formula & space group & theory & remark & result & experiment \\
\hline
AlSb (aluminum antimonide) & Pa-3 & DFT (PBEsol) & - & formation energy per atom -0.03 eV atom⁻¹ & AlSb (zincblende, F-43m): formation enthalpy -50.2 kJ/mol (300 K) \\
BaLa2Cd & P4mm & WC & doubtful & mean Fermi velocity ⟨v_F⟩ 3.105 10⁵ m/s & - \\
Nb4MoC2N3 & P-6m2 & DFT (PBEsol) & without LO-TO splitting & highest-frequency Γ mode without LO–TO splitting 710 cm-1 & - \\
Li4NiZn3 & P4/mmm & r2SCAN meta-GGA & - & volume 13.4 A^3/atom & - \\
Ca2MgO3 & P-3m1 & DFT (PBEsol) & - & reciprocal of the direction-averaged inverse hole effective mass 0.891 m0; Voigt–Reuss–Hill shear modulus 80.79 GPa; Hill-averaged Young's modulus 199.5 GPa; C11 225.4 GPa; C12 78.97 GPa & - \\
Fe2InPb & Imm2 & optB88-vdW & - & computed bandgap energy 0.00 eV & - \\
Rb2SrIn & P4/mmm & DFT (PBEsol) & - & volume 52.5 A^3/atom & - \\
K5H4F & R-3m & r2SCAN+D3(BJ) & - & formation energy per atom -0.85 eV atom⁻¹ & - \\
Na4SeS3 & P3m1 & PET-OMat-S (machine-learned potential) & - & B_0 24 GPa & - \\
CaNi2Si & R-3m & HSE06 hybrid DFT & - & computed bandgap energy 0.00 eV & - \\
B4N2AsP & Pm & MACE-MPA-0 (machine-learned potential) & - & B_0 188 GPa & - \\
Sr2CaO2ClBr & I4mm & DD-PBE0 & - & computed minimum direct energy gap 5.808 eV & - \\